W3Ta2Mo (space group P-3m1) was studied in PBEsol, where its elastic constant C33 equals 419.1 GPa, its elastic constant C44 equals 133.4 GPa, its Drude plasma energy (mean over directions) equals 7.371 eV, its Drude plasma energy (in the basal plane) equals 7.377 eV, its Drude plasma energy (along c) equals 7.358 eV and its resistivity times mean free path, ρλ (mean over directions) equals 8.428 10⁻¹⁶ Ω m².